Within DFT-r2SCAN, anti-CdI2-type tantalum hemicarbide ((0001) biaxial strain, ε = -1.5%) is found to have an energy relative to the unstrained cell of 12.01 meV/atom and a mean in-plane stress, positive in tension of -9.229 GPa.
MgZnTe2 (space group P3m1) (+2.4% biaxial strain in the (0001) plane) was studied in GLLB-SC, where its hole mass (harmonic mean over directions) equals 0.374 m_e.
Within HSE06@PBE, Mg$_{2}$ZnO$_{3}$ (space group P$\bar{3}$m1) (+1% uniaxial deformation along [0001]) is found to have a calculated smallest direct gap of 4.721 eV.
CuBeN (space group P2$_{1}$/c) was studied in DFT-PBEsol (remark: without LO-TO splitting), where its highest zone-center phonon frequency equals 956 cm-1.